When Na2PtAs in Cmcm is calculated with r2SCAN meta-GGA, the formation enthalpy is -0.6 eV per atom.
When Fe2O3 in Pbcn is calculated with GGA-PBE, the formation enthalpy is -1.3 eV per atom. As measured, Fe2O3 (R-3c) has a formation enthalpy of -825.5 kJ/mol, or -1.711 eV/atom (298 K).